[rev-vdW-DF2] CH2CHCCH adsorbed on the Rh(100) surface: d_min(C–Rh), adsorbate C to surface Rh = 2.01 Å, max. C-H bond length (adsorbate) = 1.12 Å, r_max(C–C), adsorbate-internal bonds = 1.47 Å